Calculated properties

## Sc₃PdGa₃ intermetallic (No. 12), (201̄) surface plane
r2SCAN meta-GGA results
work function φ: 3.52 eV

## SmMnSi2 (Cmcm), (150) surface
r2SCAN meta-GGA results
work function φ: 3.81 eV

## Sc₂InC MAX phase (101̄2) surface
r2SCAN+rVV10 results
work function φ: 3.22 eV

## Pd₂Cu₅Ga intermetallic (No. 55), (010) surface plane
r2SCAN meta-GGA results
work function φ: 4.58 eV

## Pd5AlSb (P4/mmm), (113) surface
r2SCAN meta-GGA results
work function φ: 4.74 eV

## Ti5BSb3 (P63/mcm), (10-10) surface
r2SCAN meta-GGA results
work function φ: 4.27 eV

## thorium osmium silicide ThOs₂Si₂ (No. 139), (105) surface plane
r2SCAN+rVV10 results
work function φ: 3.78 eV

## BaPd2Sb2 (P4/nmm), (103) surface
r2SCAN meta-GGA results
work function φ: 3.67 eV

## Fe₃Ni₂ intermetallic (No. 166), (011̄2) surface plane
r2SCAN meta-GGA results
work function φ: 4.07 eV

## B2 CoAl (Pm-3m), (111) surface
r2SCAN+rVV10 results
work function φ: 4.48 eV

## NaGd2Te3 (Immm), (103) surface
r2SCAN meta-GGA results
work function φ: 3.16 eV

## TiVCu intermetallic (No. 129), (110) surface plane
r2SCAN meta-GGA results
work function φ: 4.25 eV

## La₃Ge₂Cl (131) surface (No. 12)
r2SCAN meta-GGA results
work function φ: 3.26 eV

## barium superoxide (010) surface (No. 15)
r2SCAN meta-GGA results
work function φ: 4.61 eV

## Mo₅Mn intermetallic (No. 123), (213) surface plane
r2SCAN meta-GGA results
work function φ: 4.01 eV

## Heusler Ni₂TiIn (331) surface, nonmagnetic calculation
r2SCAN meta-GGA results
work function φ: 4.04 eV